DFT results

Q: What does HSE03 give for Al4NAs3 (Pmm2) (on the lattice of Ga4NAs3)?
A: The calculated E_gap is 0.00 eV.